Simulation summary

amorphous In-Ga-Zn oxide (In:Ga:Zn = 1:3:6), O atom (bonded to 1 Ga and 3 Zn; 3.22 Å from the defect) at an O vacancy (charge +2; the missing O was bonded to 1 Ga and 3 Zn; nearest metals Zn at 2.0 Å, Zn at 2.0 Å, Ga at 2.2 Å, Zn at 2.8 Å and Ga at 3.0 Å) by r2SCAN (remark: not checked against measurements; a learned potential made the glass; includes a lasting rearrangement of the glass; without the cell's charged background, about 0.2 eV higher per unit of positive charge; with the core hole its sign may differ) → O 1s binding energy shift without final-state effects, relative to the O average in the defect-free film 0.27 eV, initial-state ΔBE(O 1s) vs. the same atom without the defect -0.18 eV
amorphous indium zinc oxide with an atomic In:Zn ratio of 1:3, O atom (bonded to 4 Zn; 3.89 Å from the defect) at an O vacancy holding two H (charge 0; as two H on metals; the missing O was bonded to 1 In and 3 Zn; nearest metals In at 2.0 Å, Zn at 2.1 Å, Zn at 2.1 Å, Zn at 2.3 Å and In at 3.3 Å) by r2SCAN (remark: not checked against measurements; a learned potential made the glass; with the core hole its sign may differ) → O 1s binding energy shift without final-state effects, relative to the O average in the defect-free film -0.71 eV, initial-state ΔBE(O 1s) vs. the same atom without the defect -0.11 eV
amorphous gallium zinc oxide with an atomic Ga:Zn ratio of 1:2, O atom (neighbours Ga at 1.84 Å (which has 4 O), Zn at 1.89 Å (4 O), Ga at 1.90 Å (4 O); 2.04 Å from the defect) at an O vacancy (charge +2; the missing O was bonded to 1 Ga and 2 Zn; nearest metals Zn at 1.9 Å, Ga at 2.2 Å, Zn at 2.6 Å, Ga at 3.2 Å and Ga at 3.9 Å) by r2SCAN (remark: not checked against measurements; a learned potential made the glass; includes a lasting rearrangement of the glass; without the cell's charged background, about 0.2 eV higher per unit of positive charge; with the core hole its sign may differ) → O 1s binding energy shift without final-state effects, relative to the O average in the defect-free film 0.95 eV, initial-state ΔBE(O 1s) vs. the same atom without the defect 1.34 eV
amorphous Ga2O3, O atom (bonded to 3 Ga; 2.56 Å from the defect) at an O vacancy holding two H (charge +2; as one H on metal and a hydroxyl; the missing O was bonded to 3 Ga; nearest metals Ga at 1.9 Å, Ga at 2.3 Å, Ga at 2.5 Å, Ga at 2.7 Å and Ga at 2.9 Å) by r2SCAN (remark: not checked against measurements; a learned potential made the glass; without the cell's charged background, about 0.2 eV higher per unit of positive charge; with the core hole its sign may differ) → O 1s binding energy shift without final-state effects, relative to the O average in the defect-free film 0.46 eV, initial-state ΔBE(O 1s) vs. the same atom without the defect -0.13 eV
amorphous In-Zn oxide (In:Zn = 2:1), O atom (bonded to 3 In and 1 Zn; 3.07 Å from the defect) at an O vacancy holding one H (charge +1; as H on metal; the missing O was bonded to 1 In and 2 Zn; nearest metals Zn at 1.9 Å, In at 1.9 Å, Zn at 2.4 Å, In at 3.4 Å and In at 3.5 Å) by r2SCAN (remark: not checked against measurements; a learned potential made the glass; without the cell's charged background, about 0.2 eV higher per unit of positive charge; with the core hole its sign may differ) → O 1s binding energy shift without final-state effects, relative to the O average in the defect-free film 0.16 eV, initial-state ΔBE(O 1s) vs. the same atom without the defect -0.07 eV
amorphous indium gallium oxide with an atomic In:Ga ratio of 1:1, O atom (bonded to 2 In and 1 Ga; 2.71 Å from the defect) at interstitial H (charge -1; as H on metal; nearest metals Ga at 1.5 Å, Ga at 2.6 Å, Ga at 2.9 Å, In at 2.9 Å and Ga at 3.0 Å) by r2SCAN (remark: not checked against measurements; a learned potential made the glass; usually not the lowest form at this charge; includes a lasting rearrangement of the glass; without the cell's charged background, about 0.2 eV higher per unit of positive charge; with the core hole its sign may differ) → O 1s binding energy shift without final-state effects, relative to the O average in the defect-free film -0.38 eV, initial-state ΔBE(O 1s) vs. the same atom without the defect -0.11 eV
amorphous In-Ga-Zn oxide (In:Ga:Zn = 3:1:2), O atom (bonded to 1 In, 1 Ga and 2 Zn; 2.90 Å from the defect) at an O vacancy holding one H (charge -1; as H on metal; the missing O was bonded to 3 In; nearest metals In at 1.9 Å, In at 2.2 Å, In at 2.2 Å, Zn at 3.5 Å and Zn at 3.5 Å) by r2SCAN (remark: not checked against measurements; a learned potential made the glass; it may ionize in a larger cell; metals trap two of the electrons, and in HSE06 such forms are almost never as stable as charge +1; includes a lasting rearrangement of the glass; without the cell's charged background, about 0.2 eV higher per unit of positive charge; with the core hole its sign may differ) → O 1s binding energy shift without final-state effects, relative to the O average in the defect-free film 0.50 eV, initial-state ΔBE(O 1s) vs. the same atom without the defect 0.10 eV
amorphous indium gallium oxide with an atomic In:Ga ratio of 1:2, O atom (bonded to 3 Ga; 2.69 Å from the defect) at interstitial H (charge -1; as H on metal; nearest metals Ga at 1.6 Å, Ga at 1.8 Å, Ga at 2.9 Å, Ga at 3.1 Å and In at 3.2 Å) by r2SCAN (remark: not checked against measurements; a learned potential made the glass; usually not the lowest form at this charge; includes a lasting rearrangement of the glass; without the cell's charged background, about 0.2 eV higher per unit of positive charge; with the core hole its sign may differ) → O 1s binding energy shift without final-state effects, relative to the O average in the defect-free film 0.37 eV, initial-state ΔBE(O 1s) vs. the same atom without the defect -0.20 eV
amorphous gallium zinc oxide with an atomic Ga:Zn ratio of 2:1, O atom (neighbours Ga at 1.86 Å (which has 4 O), Ga at 1.87 Å (4 O), Ga at 1.88 Å (4 O)), non-defective cell, melt-quench realization 8 by r2SCAN (remark: not checked against measurements; a learned potential made the glass) → O 1s binding energy shift without final-state effects, relative to the O average in the defect-free film 0.62 eV
amorphous indium gallium oxide with an atomic In:Ga ratio of 1:5, O atom (bonded to 1 In and 2 Ga; 3.66 Å from the defect) at interstitial H (charge -1; as a hydroxyl; nearest metals Ga at 2.3 Å, Ga at 2.5 Å, Ga at 2.6 Å, Ga at 2.7 Å and Ga at 2.9 Å) by r2SCAN (remark: not checked against measurements; a learned potential made the glass; metals trap two of the electrons, and in HSE06 such forms are almost never as stable as charge +1; includes a lasting rearrangement of the glass; without the cell's charged background, about 0.2 eV higher per unit of positive charge; with the core hole its sign may differ) → O 1s binding energy shift without final-state effects, relative to the O average in the defect-free film -0.20 eV, initial-state ΔBE(O 1s) vs. the same atom without the defect -0.02 eV
amorphous phase of In-Ga-Zn-O with 1:4:1 cation stoichiometry, O atom (bonded to 3 Ga and 1 Zn; 2.77 Å from the defect) at an O vacancy with one H 2.0 Å away (charge -1; as H on metal; the missing O was bonded to 1 In and 2 Ga; the metals nearest to the vacant site are Ga at 1.5 Å, In at 1.6 Å, Ga at 2.3 Å, Ga at 3.3 Å and Zn at 3.6 Å) by r2SCAN (remark: not checked against measurements; a learned potential made the glass; metals trap two of the electrons, and in HSE06 such forms are almost never as stable as charge +1; without the cell's charged background, about 0.2 eV higher per unit of positive charge; with the core hole its sign may differ) → O 1s binding energy shift without final-state effects, relative to the O average in the defect-free film 0.42 eV, initial-state ΔBE(O 1s) vs. the same atom without the defect -0.16 eV
amorphous gallium zinc oxide with an atomic Ga:Zn ratio of 5:1, O atom (bonded to 3 Ga; 2.90 Å from the defect) at an O vacancy (charge +2; the missing O was bonded to 3 Ga; nearest metals Ga at 1.9 Å, Ga at 2.6 Å, Ga at 2.8 Å, Ga at 3.0 Å and Ga at 3.0 Å) by r2SCAN (remark: not checked against measurements; a learned potential made the glass; includes a lasting rearrangement of the glass; without the cell's charged background, about 0.2 eV higher per unit of positive charge; with the core hole its sign may differ) → O 1s binding energy shift without final-state effects, relative to the O average in the defect-free film 0.17 eV, initial-state ΔBE(O 1s) vs. the same atom without the defect 0.20 eV
low-density amorphous InGaZnO$_{4}$ (4.75 g/cm³), O atom (bonded to 4 Zn; 3.68 Å from the defect) at an O vacancy holding two H (charge 0; as two H on metals; the missing O was bonded to 1 In and 3 Zn; nearest metals Zn at 1.8 Å, In at 1.9 Å, Zn at 2.0 Å, Zn at 3.2 Å and Zn at 3.2 Å) by r2SCAN (remark: not checked against measurements; a learned potential made the glass; includes a lasting rearrangement of the glass; with the core hole its sign may differ) → O 1s binding energy shift without final-state effects, relative to the O average in the defect-free film 0.18 eV, initial-state ΔBE(O 1s) vs. the same atom without the defect 0.16 eV
amorphous indium zinc oxide with an atomic In:Zn ratio of 1:2, O atom (bonded to 3 In and 1 Zn; 3.16 Å from the defect) at an O vacancy holding two H (charge 0; as two H on metals; the missing O was bonded to 2 In and 2 Zn; nearest metals In at 2.1 Å, Zn at 2.2 Å, Zn at 2.4 Å, In at 2.8 Å and Zn at 3.0 Å) by r2SCAN (remark: not checked against measurements; a learned potential made the glass; includes a lasting rearrangement of the glass; with the core hole its sign may differ) → O 1s binding energy shift without final-state effects, relative to the O average in the defect-free film 0.55 eV, initial-state ΔBE(O 1s) vs. the same atom without the defect -0.11 eV
amorphous indium gallium oxide with an atomic In:Ga ratio of 2:1, O atom (bonded to 3 In; 3.61 Å from the defect) at an O vacancy with one H 4.4 Å away (charge +1; as H on metal; the missing O was bonded to 1 In and 2 Ga; the metals nearest to the vacant site are Ga at 2.1 Å, Ga at 2.5 Å, In at 2.7 Å, In at 3.1 Å and Ga at 3.2 Å) by r2SCAN (remark: not checked against measurements; a learned potential made the glass; without the cell's charged background, about 0.2 eV higher per unit of positive charge; with the core hole its sign may differ) → O 1s binding energy shift without final-state effects, relative to the O average in the defect-free film -0.45 eV, initial-state ΔBE(O 1s) vs. the same atom without the defect -0.03 eV
amorphous phase of In-Ga-Zn-O with 4:1:1 cation stoichiometry, O atom (bonded to 1 In, 1 Ga and 1 Zn; to 2 In and 1 Ga without the defect; 4.00 Å from the defect) at an O vacancy with one H 3.6 Å away (charge -1; as H on metal; the missing O was bonded to 2 In, 1 Ga and 1 Zn; the metals nearest to the vacant site are Zn at 1.8 Å, In at 1.8 Å, Zn at 2.5 Å, In at 2.7 Å and In at 3.5 Å) by r2SCAN (remark: not checked against measurements; a learned potential made the glass; it may ionize in a larger cell; metals trap two of the electrons, and in HSE06 such forms are almost never as stable as charge +1; without the cell's charged background, about 0.2 eV higher per unit of positive charge; with the core hole its sign may differ) → O 1s binding energy shift without final-state effects, relative to the O average in the defect-free film 0.07 eV, initial-state ΔBE(O 1s) vs. the same atom without the defect -0.11 eV
glassy In$_{2}$O$_{3}$, O atom (bonded to 4 In; 2.65 Å from the defect) at interstitial H (charge +1; as a hydroxyl; nearest metals In at 2.4 Å, In at 2.6 Å, In at 2.7 Å, In at 2.9 Å and In at 3.0 Å) by r2SCAN (remark: not checked against measurements; a learned potential made the glass; without the cell's charged background, about 0.2 eV higher per unit of positive charge; with the core hole its sign may differ) → O 1s binding energy shift without final-state effects, relative to the O average in the defect-free film 0.07 eV, initial-state ΔBE(O 1s) vs. the same atom without the defect 0.03 eV
amorphous gallium zinc oxide with an atomic Ga:Zn ratio of 1:5, O atom (bonded to 4 Zn; 3.87 Å from the defect) at interstitial H (charge -1; as a hydroxyl; nearest metals Zn at 2.4 Å, Zn at 2.5 Å, Zn at 2.5 Å, Zn at 2.8 Å and Zn at 3.1 Å) by r2SCAN (remark: not checked against measurements; a learned potential made the glass; it may ionize in a larger cell; metals trap two of the electrons, and in HSE06 such forms are almost never as stable as charge +1; without the cell's charged background, about 0.2 eV higher per unit of positive charge; with the core hole its sign may differ) → O 1s binding energy shift without final-state effects, relative to the O average in the defect-free film -0.27 eV, initial-state ΔBE(O 1s) vs. the same atom without the defect -0.16 eV
amorphous In-Ga-Zn oxide (In:Ga:Zn = 2:1:3), O atom (bonded to 1 In, 1 Ga and 1 Zn; to 2 In, 1 Ga and 1 Zn without the defect; 3.67 Å from the defect) at an O vacancy (charge +2; the missing O was bonded to 3 In and 1 Zn; nearest metals Zn at 2.1 Å, In at 2.2 Å, In at 2.4 Å, In at 2.6 Å and In at 3.5 Å) by r2SCAN (remark: not checked against measurements; a learned potential made the glass; includes a lasting rearrangement of the glass; without the cell's charged background, about 0.2 eV higher per unit of positive charge; with the core hole its sign may differ) → O 1s binding energy shift without final-state effects, relative to the O average in the defect-free film 0.08 eV, initial-state ΔBE(O 1s) vs. the same atom without the defect -0.43 eV
amorphous phase of In-Ga-Zn-O with 3:2:1 cation stoichiometry, O atom (bonded to 2 In and 1 Ga; 3.61 Å from the defect) at an O vacancy (charge +2; the missing O was bonded to 3 In; nearest metals In at 2.0 Å, In at 2.3 Å, In at 2.4 Å, Ga at 3.1 Å and Ga at 3.4 Å) by r2SCAN (remark: not checked against measurements; a learned potential made the glass; without the cell's charged background, about 0.2 eV higher per unit of positive charge; with the core hole its sign may differ) → O 1s binding energy shift without final-state effects, relative to the O average in the defect-free film -0.41 eV, initial-state ΔBE(O 1s) vs. the same atom without the defect -0.01 eV
amorphous In-Ga-Zn oxide (In:Ga:Zn = 3:1:1), O atom (bonded to 3 In; 2.76 Å from the defect) at an O vacancy (charge 0; the missing O was bonded to 1 In and 2 Ga; nearest metals In at 1.4 Å, Ga at 1.8 Å, Ga at 2.3 Å, In at 3.5 Å and In at 3.5 Å) by r2SCAN (remark: not checked against measurements; a learned potential made the glass; it may ionize in a larger cell; with the core hole its sign may differ) → O 1s binding energy shift without final-state effects, relative to the O average in the defect-free film -0.73 eV, initial-state ΔBE(O 1s) vs. the same atom without the defect 0.20 eV
amorphous In-Ga-Zn oxide (In:Ga:Zn = 4:2:3), O atom (bonded to 3 In and 1 Zn; 3.40 Å from the defect) at an O vacancy holding one H (charge -1; as H on metal; the missing O was bonded to 2 In and 1 Ga; nearest metals In at 1.8 Å, In at 1.8 Å, Ga at 2.1 Å, In at 3.1 Å and Ga at 3.2 Å) by r2SCAN (remark: not checked against measurements; a learned potential made the glass; it may ionize in a larger cell; metals trap two of the electrons, and in HSE06 such forms are almost never as stable as charge +1; without the cell's charged background, about 0.2 eV higher per unit of positive charge; with the core hole its sign may differ) → O 1s binding energy shift without final-state effects, relative to the O average in the defect-free film 0.21 eV, initial-state ΔBE(O 1s) vs. the same atom without the defect 0.01 eV
amorphous In-Zn oxide (In:Zn = 1:1), O atom (bonded to 2 In and 2 Zn; 2.87 Å from the defect) at an O vacancy holding two H (charge 0; as two H on metals; the missing O was bonded to 3 In; nearest metals In at 1.9 Å, In at 2.3 Å, In at 2.4 Å, Zn at 3.2 Å and Zn at 3.3 Å) by r2SCAN (remark: not checked against measurements; a learned potential made the glass; includes a lasting rearrangement of the glass; with the core hole its sign may differ) → O 1s binding energy shift without final-state effects, relative to the O average in the defect-free film 0.05 eV, initial-state ΔBE(O 1s) vs. the same atom without the defect -0.02 eV
amorphous Ga-Zn oxide (Ga:Zn = 1:1), O atom (bonded to 4 Zn; 3.72 Å from the defect) at interstitial H (charge +1; as a hydroxyl; nearest metals Zn at 2.4 Å, Zn at 2.5 Å, Zn at 2.5 Å, Ga at 3.0 Å and Zn at 3.0 Å) by r2SCAN (remark: not checked against measurements; a learned potential made the glass; without the cell's charged background, about 0.2 eV higher per unit of positive charge; with the core hole its sign may differ) → O 1s binding energy shift without final-state effects, relative to the O average in the defect-free film -0.05 eV, initial-state ΔBE(O 1s) vs. the same atom without the defect 0.27 eV